First-principles data

* MgPtPdGe (F-43m), Si substituting for Ge, 1 in 8: r2SCAN near-Fermi-level density of states (DOS, window half-width ≈ 0.4 eV) 0.410 states/eV per atom
* TaMo2 (P-3m1), W substituting for Mo (next to 2 Mo and 6 Ta), 1 in 24: r2SCAN near-Fermi-level density of states (DOS, window half-width ≈ 0.4 eV) 0.519 states/eV per atom
* Ag₁₀LaSr (Pmmm): optPBE-vdW near-Fermi-level density of states (DOS, window half-width ≈ 0.4 eV) 0.513 states/eV per atom
* Al₂V₃Ti₅N₆ (P3m1), Mn atom occupying a vanadium lattice site (Mn_V) (site 1 of 3), 11.1% Mn: r2SCAN (remark: doubtful: the cells may be in different spin or electronic states, so their differences needn't come from the stated change) near-Fermi-level density of states (DOS, window half-width ≈ 0.4 eV) 0.454 states/eV per atom